DFT results

ReNi4 (I4/m) by r2SCAN -> lattice parameter a 5.618 Å, lattice parameter c 3.535 Å, ρ 12.53 g/cm³, average nearest-neighbor distance 2.490 Å, Re–neighbour distance averaged over the 12 closest atoms 2.503 Å
Rb₂AsH (Cmcm, #63), potassium-for-rubidium substitution, 1 out of 16 by r2SCAN -> lattice parameter a 8.490 Å, unit-cell parameter b 7.966 Å, lattice parameter c 8.487 Å, average of the 2 shortest interatomic distances from the doping site 3.012 Å, lattice volume change on a per-atom basis -0.779 %
CaMg2Cu4, (100) film, about 8 Å thick (on the ordered crystal's own axes) by PBEsol -> lattice parameter a 7.677 Å, unit-cell parameter b 8.044 Å, average nearest-neighbor distance 2.562 Å, thickness excluding van der Waals radii 6.526 Å
Cd₂Hg₃Te₅ (Cm, #8) by r2SCAN -> lattice parameter a 8.035 Å, unit-cell parameter b 23.23 Å, lattice parameter c 4.654 Å
ScTi₂Co₃ (P4/mmm, #123) by r2SCAN -> lattice parameter a 3.027 Å, lattice parameter c 9.207 Å, ρ 6.250 g/cm³, average nearest-neighbor distance 2.587 Å, Sc–neighbour distance averaged over the 14 closest atoms 2.884 Å
Hf₃W₃C₄Si₂ (P3m1, #156), niobium-for-hafnium substitution (site 2 of 3), with 11.1% niobium by r2SCAN (remark: doubtful: the cells may differ in a second way, such as a distortion that only some of them made, so their differences needn't come from the stated change) -> lattice parameter a 3.212 Å, average of the 3 shortest interatomic distances from the doping site 2.322 Å, lattice volume change on a per-atom basis -0.095 %
Ba₂Au₃SnSb₄ (C222, #21), strontium-for-barium substitution, 1 out of 6 by r2SCAN (remark: doubtful: the cells may differ in a second way, such as a distortion that only some of them made, so their differences needn't come from the stated change) -> lattice parameter a 7.226 Å, unit-cell parameter b 7.345 Å, lattice parameter c 10.72 Å, average of the 18 shortest interatomic distances from the doping site 3.769 Å, lattice volume change on a per-atom basis 0.261 %
HfCuAl₂ (P4/mmm, #123), vanadium-for-hafnium substitution, 1 out of 8 by r2SCAN -> lattice parameter a 3.990 Å, lattice parameter c 3.904 Å, average of the 12 shortest interatomic distances from the doping site 2.739 Å, lattice volume change on a per-atom basis -1.868 %
Hf₄SbAsP₂ (P6̄m2, #187) by r2SCAN -> lattice parameter a 3.756 Å, lattice parameter c 12.84 Å, ρ 10.30 g/cm³, average nearest-neighbor distance 2.634 Å, shortest interatomic distance 2.560 Å
Hf₂ZrVSe₈ (P2/m, #10) by rVV10 -> lattice parameter a 6.467 Å, unit-cell parameter b 3.726 Å, lattice parameter c 12.26 Å
Ti₂ZnSb₃ (P4̄m2, #115) by r2SCAN -> lattice parameter a 3.826 Å, lattice parameter c 8.275 Å
Y₂Ir₄NiGa₃ (C222, #21), aluminum-for-gallium substitution (4-fold site), 1 out of 9 by r2SCAN -> lattice parameter a 5.748 Å, unit-cell parameter b 5.752 Å, lattice parameter c 10.50 Å, average of the 4 shortest interatomic distances from the doping site 2.466 Å, lattice volume change on a per-atom basis -0.104 %